| Formula | Symmetry | Method | Remark | net magnetization [μ_B/atom] |
|---|---|---|---|---|
| TeSe2 | P2/c | r²SCAN | - | 0.0 |
| NaBi | P4/mmm | r2SCAN+rVV10 | - | 0.0 |
| Ge3SiO8 | C2/m | r²SCAN | - | 0.0 |
| TiV2O6 | Cm | r2SCAN+U | - | 0.0 |
| Ho13Cr5Sb6O42 | C2/m | r2SCAN+U | 4f moments left out; the magnetic order is undecided | 0.2 |
| HgGa2S2 | R-3m | r2SCAN+rVV10 | - | 0.0 |
| YIrS3 | Pnma | r²SCAN | - | 0.0 |
| CdZnInOF5 | P2_1/c | r2SCAN+rVV10 | - | 0.0 |